DFT results

Compound & Symmetry & Case & Theory & Result \\
\hline
triclinic Zr$_3$CuAu$_2$Ga$_3$Sn$_3$ & P-1, #2 & -3% (010) biaxial strain, out-of-plane dimension fixed & r²SCAN & average nearest-neighbor distance ⟨d$_{NN}$⟩ 2.804 angstrom; shortest Au nearest-neighbour distance 2.820 angstrom; distance from Au to its farthest first-shell neighbor 3.042 angstrom \\
rhombohedral PbSnTe$_2$ & R3m, #160 & +2.4% strain along the [1-100] axis, no transverse cell relaxation & HSE06 & average nearest-neighbor distance ⟨d$_{NN}$⟩ 3.064 angstrom; shortest Te nearest-neighbour distance 3.032 angstrom; distance from Te to its farthest first-shell neighbor 3.431 angstrom \\
tetragonal Ga$_2$STe$_2$ & I4$_1$md, #109 & in the unit cell of In$_2$STe$_2$ & HSE06 & average nearest-neighbor distance ⟨d$_{NN}$⟩ 2.454 angstrom; mean first-shell distance ⟨R⟩ for the Ga site 2.289 angstrom \\
trigonal Ti$_3$Ta$_3$C$_2$N$_4$ & P3m1, #156 & in the unit cell of Ti$_3$V$_3$C$_2$N$_4$ & r²SCAN & average nearest-neighbor distance ⟨d$_{NN}$⟩ 2.073 angstrom; avg. NN distance at the Ta site (6 neighbors) 2.129 angstrom \\
orthorhombic Sr$_2$PtO$_4$ & Imma, #74 & in the unit cell of Ca$_2$PtO$_4$ & r²SCAN & average nearest-neighbor distance ⟨d$_{NN}$⟩ 2.079 angstrom; mean first-shell distance ⟨R⟩ for the Sr site 2.320 angstrom \\
Ga2Al3As5 & R3m & on the lattice of Ga2Al3P5 & r²SCAN & average nearest-neighbor distance ⟨d$_{NN}$⟩ 2.367 angstrom; avg. NN distance at the As site (4 neighbors) 2.368 angstrom \\
InAl2As2Bi & P3m1 & on the lattice of InAl2As2Sb & r²SCAN & average nearest-neighbor distance ⟨d$_{NN}$⟩ 2.501 angstrom; avg. NN distance at the Bi site (4 neighbors) 2.701 angstrom \\
monoclinic ordered Pb$_2$PI$_{0.5}$Br$_{0.5}$ & P2/m, #10 & in the unit cell of Ba$_4$P$_2$IBr & r²SCAN & average nearest-neighbor distance ⟨d$_{NN}$⟩ 3.265 angstrom; avg. NN distance at the Pb site (6 neighbors) 3.431 angstrom \\
InAl2P2Bi & I-4m2 & on the lattice of InAl2P2Sb & r²SCAN & average nearest-neighbor distance ⟨d$_{NN}$⟩ 2.471 angstrom; avg. NN distance at the Bi site (4 neighbors) 2.653 angstrom \\
monoclinic ordered AlSI$_{0.5}$Br$_{0.5}$ & Cm, #8 & +3.6% shear deformation between [010] and [100] & HSE06+D3 & average nearest-neighbor distance ⟨d$_{NN}$⟩ 2.310 angstrom; shortest S nearest-neighbour distance 2.303 angstrom; distance from S to its farthest first-shell neighbor 2.310 angstrom \\
TiVAlN & P-6m2 & on the lattice of TiTaAlN & r²SCAN & average nearest-neighbor distance ⟨d$_{NN}$⟩ 2.274 angstrom; avg. NN distance at the V site (3 neighbors) 2.055 angstrom \\
InAsS3 & C2/m & on the lattice of InSbS3 & r2SCAN+D3(BJ) & average nearest-neighbor distance ⟨d$_{NN}$⟩ 2.465 angstrom; avg. NN distance at the As site (5 neighbors) 2.590 angstrom \\